Simulation summary

r2SCAN meta-GGA gives orthorhombic ordered Hg0.8Cd0.2O (Imm2, No. 44) a r2SCAN electronic dielectric constant of 5.75.
r2SCAN+U+rVV10 gives monoclinic Ca2MnSbO6 (P2_1/c, No. 14) a calculated band gap of 1.3 eV.
r2SCAN meta-GGA gives monoclinic LaBiIrO6 (P2_1, No. 4) a maximum local moment m_max of 1.00 μ_B, a μ_0M_s of 0.00 T and a FM stabilisation energy against the most favourable competing order of -68 meV per magnetic atom.
r2SCAN meta-GGA gives rhombohedral Na2PdP (R3m, No. 160) an E_f of -0.5 eV atom⁻¹.
r2SCAN meta-GGA gives trigonal ScOs2C2 (P-3m1, No. 164) (nonmagnetic calculation) a ρ of 12.22 g/cm³, a cohesive energy of 7.14 eV atom⁻¹ and a density of states at the Fermi level of 0.567 per eV per atom.
r2SCAN meta-GGA gives rhombohedral CuCr(SO4)3 (R-3, No. 148) a ρ of 3.22 g/cm³ and a cohesive energy of 4.39 eV atom⁻¹.
r2SCAN meta-GGA gives orthorhombic ZnSiN2 (Pna21) a ρ of 4.91 g/cm³, a signed distance to the hull of all other phases (positive above) of -206 meV per atom and a cohesive energy of 4.90 eV atom⁻¹.
r2SCAN meta-GGA predicts that Mg4Ni6SiP (R-3m) has a K_0 of 142 GPa, an elastic shear modulus of 83 GPa and an elastic modulus of 209 GPa.
r2SCAN meta-GGA predicts that rhombohedral CsMnF3 (R-3m, No. 166) has an E_f of -3.0 eV atom⁻¹.
r2SCAN+rVV10 gives orthorhombic Cs2BaCdSb2 (Pmc2_1, No. 26) a mean atomic volume of 39 Å^3/atom.
r2SCAN+U+rVV10 gives orthorhombic RbMnFeCl6 (Pmmm, No. 47) an E_f of -1.5 eV atom⁻¹.
r2SCAN meta-GGA gives trigonal ordered Ba0.25Ca0.75Se (P-3m1, No. 164) a mean atomic volume of 29 Å^3/atom.
r2SCAN meta-GGA gives tetragonal Na5Au3O2 (P4/mmm, No. 123) a magnetization M of 0.0 μB/atom.
r2SCAN+rVV10 predicts that tetragonal CoMnSe2 (P-4m2, No. 115) has a maximum local moment m_max of 4.18 μ_B, a μ_0M_s of 0.00 T and a FM stabilisation energy against the most favourable competing order of -180 meV per magnetic atom.
r2SCAN meta-GGA predicts that cubic Fe2VAl (Fm-3m, No. 225) has an elastic shear modulus of 164 GPa and an elastic modulus of 400 GPa.
derived from G0W0 with the Bethe-Salpeter equation (from r2SCAN) predicts that rhombohedral Na3Mg2PCl4 (R-3m, No. 166) has a calculated absolute offset of the optical energy gap from 4.4 eV of 0.63 eV.
r2SCAN meta-GGA predicts that RbMgCuC4 (I-4m2) has a r2SCAN electronic dielectric constant of 2.74.
r2SCAN+U+rVV10 gives orthorhombic Na3CrCl5 (Cmmm, No. 65) a mean atomic volume of 24 Å^3/atom.
DFT (PBE) gives tetragonal Gd2CrS4 (I-42d, No. 122) a maximum local moment m_max of 6.81 μ_B, a μ_0M_s of 0.67 T and a FM stabilisation energy against the most favourable competing order of -37 meV per magnetic atom.
r2SCAN meta-GGA gives monoclinic FeSbO3 (P2/c, No. 13) a mean atomic volume of 16 Å^3/atom.
r2SCAN+U gives orthorhombic NiVO3 (Cmcm, No. 63) a ρ of 3.82 g/cm³ and a signed distance to the hull of all other phases (positive above) of 61 meV per atom.
r2SCAN meta-GGA gives BaGa2GeTe6 (P1) a ρ of 5.30 g/cm³ and a cohesive energy of 3.17 eV atom⁻¹.
r2SCAN meta-GGA predicts that trigonal Ba2Pt (P-3m1, No. 164) has a mean atomic volume of 46 Å^3/atom.
r2SCAN meta-GGA predicts that hexagonal LiMo3Te3 (P6_3/m, No. 176) has a mean atomic volume of 26 Å^3/atom.